First-principles data

formula & system & method & remark & result \\
\hline
bare ruthenium(0001) & reaction [C8H17S]* + HfCl4 → Cl* + [C8H17S]HfCl3 at a full inhibitor layer of 1-octanethiol (bound by OctSH → C8H17S* + ½ H2; 5.7 per nm²), less one molecule per cell,, 1.57 nm² cell, gas at 10 Pa & transition-state theory on optB88-vdW//r2SCAN+rVV10 & not checked against measurements; from a constrained structure, not a true saddle; the products lie above the transition state; the reference layer relaxed to a lower form; the top may be a constrained point on the way into the layer; with estimated vibrations & base-10 logarithm of the unimolecular rate constant from the adsorbed state in s⁻¹ at 250 °C 1.5 \\
bare tungsten(110) & reaction MoO2(acac)2 → C10H13MoO6* + H* (by C-H scission; MoO2(acac)2 = bis(acetylacetonato)dioxomolybdenum) at a full inhibitor layer of acetylacetone (enol) (bound by Hacac → C5H7O2* + ½ H2; 2.7 per nm²), less one molecule per cell,, 1.48 nm² cell & r2SCAN+rVV10 & - & TS bond length of the reacting C–H pair 1.49 Å; TS bond length of the reacting H–W pair 1.87 Å; TS bond length of the reacting C–W pair 2.57 Å \\
amorphous SiO2 with 4.1 OH per nm² & reaction O-H* + Mn(iPr-amd)2 → O-Mn(iPr-amd)* + HiPr-amd (Mn(iPr-amd)2 = bis(N,N'-diisopropylacetamidinato)manganese) at a full inhibitor layer of (dimethylamino)trimethylsilane (bound by SiMe3(NMe2) + H* → SiC3H9* + C2H7N; 2.8 per nm²), less one molecule per cell,, 1.45 nm² cell & ωB97M-V//r2SCAN+rVV10 & not checked against measurements; crowded by its periodic images; one patch of a glass that a learned potential made; the slab has a lower form & activation energy from the adsorbed state 0.49 eV \\
bare molybdenum(110) & reaction ZnEt2 → ZnEt* + Et* (ZnEt2 = diethylzinc) at a full inhibitor layer of butanethiol (bound by BuSH → C4H9S* + ½ H2; 5.9 per nm²), 1.54 nm² cell & r2SCAN+rVV10 & not checked against measurements; the inhibitors move aside, over an unknown barrier & reaction energy to the adsorbed products, relative to the separated reactants 0.29 eV \\
amorphous HfO2 with 6.7 OH per nm² & reaction Hf(NO3)4 → Hf(NO3)3* + NO3* at a full inhibitor layer of (dimethylamino)trimethylsilane (bound by SiMe3(NMe2) + H* → SiC3H9* + C2H7N; 2.5 per nm²), 1.19 nm² cell & rev-vdW-DF2//r2SCAN+rVV10 & not checked against measurements; one patch of a glass that a learned potential made; the top may be a constrained point on the way into the layer; the top of the way in, as none of the reaction's own was located & ΔE‡ relative to the separated reactants 0.22 eV; shift of the transition-state energy by the inhibitor, inhibited less uninhibited surface, each at its best site 1.98 eV \\
OH/H2O-terminated GaN(0001), with OH on 3/4 and H2O on 1/4 of the topmost Ga atoms & RuO4 adsorbed, 1.05 nm² cell, gas at 10 Pa & transition-state theory on r2SCAN+rVV10 & not checked against measurements; the polar slab has an unscreened field; the slab has a lower form & log₁₀ of the equilibrium fractional surface coverage of the undissociated molecule at 250 °C, reactions excluded -7.8 \\
bare copper(111) & reaction C5H9O2* → C5H9O* + O* at a full inhibitor layer of pivalic acid (bound by tBuCOOH → C5H9O2* + ½ H2; 3.4 per nm²), 1.48 nm² cell & transition-state theory on optB88-vdW//r2SCAN+rVV10 & r2SCAN+rVV10 missed its lab check on layers' densities and losses; faster ways of decomposing weren't searched; other bonds change too; the product can fall back, so it assumes a further step that takes 1 s; the products may lie far above their lowest places; with estimated vibrations & log₁₀ of the net reaction rate per surface site (s⁻¹) at 150 °C, side reactions ignored -19.0; log₁₀ of the net reaction rate per surface site (s⁻¹) at 250 °C, side reactions ignored -15.4; log₁₀ of the net reaction rate per surface site (s⁻¹) at 350 °C, side reactions ignored -13.0; log₁₀ of the net reaction rate per surface site (s⁻¹) at 450 °C, side reactions ignored -11.3 \\
amorphous Ta2O5 with 4.7 OH per nm², carrying the product of O-H* + Ru(dmpd)2 → O-Ru(dmpd)* + Hdmpd & reaction Ru(dmpd)* + H2 → RuH(dmpd)* + H* (with that H on an atom that held the fragment), 1.27 nm² cell, gas at 10 Pa & transition-state theory on rev-vdW-DF2//r2SCAN+rVV10 & not checked against measurements; a lower path may exist; an unconfirmed saddle; one patch of a glass that a learned potential made; the adsorbed and transition states count from slightly different forms of the surface; the precursor's own reaction is doubtful; the product can fall back, so it assumes a further step that takes 1 s; the slab has a lower form; with estimated vibrations & log₁₀ of the net reaction rate per surface site (s⁻¹) at 150 °C, side reactions ignored -20.0; log₁₀ of the net reaction rate per surface site (s⁻¹) at 250 °C, side reactions ignored -18.1; log₁₀ of the net reaction rate per surface site (s⁻¹) at 350 °C, side reactions ignored -16.8; log₁₀ of the net reaction rate per surface site (s⁻¹) at 450 °C, side reactions ignored -15.9 \\
native oxide of Co metal (wurtzite CoO(0001) model, 5.7 bridging OH groups per nm²) & reaction O-H* + Ru(tmm)(CO)3 → O-Ru(CO)3(tmm·H)* (Ru(tmm)(CO)3 = tricarbonyl(trimethylenemethane)ruthenium) at a full inhibitor layer of butanethiol (bound by BuSH + OH* → C4H9S* + H2O; 5.7 per nm²), less one molecule per cell,, 1.40 nm² cell & rev-vdW-DF2//r2SCAN+rVV10 & not checked against measurements; other bonds change too; this method nearly closes the oxide's gap & reaction energy to the adsorbed products, relative to the separated reactants 1.37 eV \\
amorphous Al2O3 with 7.2 OH per nm² & reaction O-[C6H12BO2]* + MoCl5 → O-MoCl4* + [C6H12BO2]Cl at a full inhibitor layer of pinacolborane (bound by HBpin + H* → BC6H12O2* + H2; 2.7 per nm²), less one molecule per cell,, 1.11 nm² cell & r2SCAN+rVV10 & not checked against measurements; one patch of a glass that a learned potential made; the slab has a lower form & reaction energy to the adsorbed products, relative to the separated reactants -0.68 eV; reaction energy from the separated reactants to the separated products -0.09 eV \\
bare rhodium(111) & bis(ethylcyclopentadienyl)ruthenium adsorbed on a full inhibitor layer of aniline (bound by aniline → C6H6N* + ½ H2; 3.0 per nm²), less one molecule per cell,, 0.99 nm² cell & transition-state theory on optB88-vdW//r2SCAN+rVV10 & not checked against measurements; its electronic state is in doubt; r2SCAN+rVV10's magnetism here may be an artefact; with estimated vibrations & Arrhenius desorption activation energy of the intact molecule at 250 °C 1.12 eV; 150 °C rate constant for desorption as the intact molecule, as log10(k/s⁻¹) 4.9; 250 °C rate constant for desorption as the intact molecule, as log10(k/s⁻¹) 7.5; 350 °C rate constant for desorption as the intact molecule, as log10(k/s⁻¹) 9.2 \\
(OH + H)/Si(100)-(2×1) (1 OH and 1 H per dimer, all OH on the same side of the row) & tricarbonyl(trimethylenemethane)ruthenium adsorbed on a full inhibitor layer of (dimethylamino)trimethylsilane (bound by SiMe3(NMe2) + H* → SiC3H9* + C2H7N; 3.4 per nm²), less one molecule per cell,, 1.18 nm² cell & rev-vdW-DF2//r2SCAN+rVV10 & not checked against measurements & energy of molecular adsorption, with negative values meaning bound -0.70 eV \\
bare TiN(100) & reaction Co(CO)3(NO) → O* + C3CoNO3*, 1.16 nm² cell & r2SCAN+rVV10 & its electronic state is in doubt; other bonds change too & net Bader charge of the reacting N atom at the TS -0.79 e; net Bader charge of the reacting O atom at the TS -0.79 e \\
hydroxylated (0001) surface of wurtzite ZnO with 5.6 bridging OH groups per nm² & reaction [C4H9S]* + HfCl4 → Cl* + [C4H9S]HfCl3* at a full inhibitor layer of butanethiol (bound by BuSH + OH* → C4H9S* + H2O; 5.5 per nm²), 1.44 nm² cell, gas at 10 Pa & transition-state theory on r2SCAN+rVV10 & not checked against measurements; from a constrained structure, not a true saddle; in the adsorbed product the ligand only bridges to the surface; other bonds change too; the polar slab has an unscreened field; the top may be a constrained point on the way into the layer; the top of the way in, as none of the reaction's own was located; with estimated vibrations & log10 of the rate constant of the reverse reaction in s⁻¹ at 250 °C 0.2 \\
a-MoO3 with 4.1 OH/nm² (Mo native oxide model) & reaction Ru(EtCp)2 → C14H17Ru* + H* (by C-H scission; Ru(EtCp)2 = bis(ethylcyclopentadienyl)ruthenium) at a full inhibitor layer of bis(dimethylamino)dimethylsilane (bound by SiMe2(NMe2)2 + H* → SiC4H12N* + C2H7N; 2.0 per nm²), less one molecule per cell,, 1.46 nm² cell, gas at 10 Pa & transition-state theory on r2SCAN+rVV10 & not checked against measurements; from a constrained structure, not a true saddle; one patch of a glass that a learned potential made; the adsorbed precursor is ionized, so this holds only at about one per cell; with estimated vibrations & k_B T² d ln k/dT for the reaction from the adsorbed state at 250 °C 1.14 eV; log10 of the pre-exponential factor for the reaction from the adsorbed state in s⁻¹ at 250 °C 13.6; base-10 logarithm of the unimolecular rate constant from the adsorbed state in s⁻¹ at 250 °C 2.6; log10 of the site-normalised forward rate (s⁻¹) at 250 °C, reverse step neglected -2.7 \\
Ge(100)-(2×1) with H-Ge-Ge-H surface dimers (one H per dimer atom) & reaction Ge-H* + HfCl4 → Ge-HfCl3* + HCl, 1.28 nm² cell & HSE06-D3(BJ)//r2SCAN+rVV10 & r2SCAN+rVV10 missed its lab check on barriers & activation energy from the adsorbed state 1.47 eV; ΔE‡ relative to the separated reactants 0.68 eV \\